Computed values

A neutral Pb vacancy (site 6 of 6) in Pb3SnS3Se [Cm] (48-atom cell, from the pure elements) was studied in SevenNet-l3i5 (machine-learned potential), where its formation energy E$_f$ equals 0.87 eV.

Substitutional phosphorus on the boron site (PB) in molybdenum triboride [R$\bar{3}$m] (1-in-24 replacement) was studied in r2SCAN, where its a-axis length equals 5.253 Å, its lattice parameter c equals 9.440 Å, its ⟨d$_{NN}$⟩ (dopant site, 3-fold coordination) equals 1.883 Å and its ΔV/V (per-atom volumes) equals 2.673 %.

Substitutional bismuth on the tellurium site (BiTe) (next to 1 As and 2 Sb) in SbAsTe$_3$ [Pnma] (1-in-24 replacement) was studied in rVV10, where its ΔE$_{sub}$ equals 0.64 eV.

The (010) surface of In$_6$AsSb$_5$ [Amm2] (8.9-Å-thick slab) was studied in PBEsol, where its electronic density of states near the Fermi level (within about 0.2 eV) equals 0.481 states/eV per atom.